1. Ga2CuBa in Cmcm, no. 63: PBEsol volume per atom 22.0 Å³/atom
2. SnGePt2O8 in Immm, no. 71: BEEF-vdW volume per atom 11.4 Å³/atom
3. Na2RbSbO4 in I-42m, no. 121: r2SCAN+D3(BJ)-ATM volume per atom 16.7 Å³/atom
4. NiAs-type scandium monotelluride: MACE-MPA-0 (machine-learned potential) volume per atom 25.6 Å³/atom
5. Nb3V2Tl in Cmmm: HSE06 volume per atom 17.1 Å³/atom
6. In5P3S3 in Pmm2, no. 25: PET-OMat-S (machine-learned potential) volume per atom 27.7 Å³/atom
7. KInAs in P-1: r2SCAN volume per atom 31.2 Å³/atom
8. Ca2CdAsBi in Cmc21, no. 36: r2SCAN+D3(BJ)-ATM volume per atom 28.1 Å³/atom
9. SnPd2Sc2 in P4/mbm, no. 127: r2SCAN volume per atom 19.0 Å³/atom
10. Ga2Sr2Ge in C2/m, no. 12: PBEsol volume per atom 26.3 Å³/atom
11. Zr4FeCo3 in I4/mmm: r2SCAN volume per atom 16.4 Å³/atom
12. Ag2Cu4Al in R3m: EAM (force field) volume per atom 14.4 Å³/atom
13. W4CrNb5 in Cm, no. 8: r2SCAN volume per atom 16.4 Å³/atom
14. InGa2P2As in Imm2: PET-OMAD-S (machine-learned potential) volume per atom 22.6 Å³/atom
15. InGaWO6 in P-421m: r2SCAN volume per atom 11.3 Å³/atom
16. CsSrSb in P4/nmm: PBEsol volume per atom 46.1 Å³/atom